Simulation summary

HSE06 run on F₆HfLiRb (F4̄3m) finished: calculated band gap = 9.93 eV
r²SCAN run on O₂Ti₃ (Amm2) finished: volume = 11.8 Å³/atom
r²SCAN run on HgNaO₄V (Cmcm) finished: net moment = 0.00 μB/atom
r2SCAN+rVV10 run on Br₃H₄N (Cm) finished: volume = 17.3 Å³/atom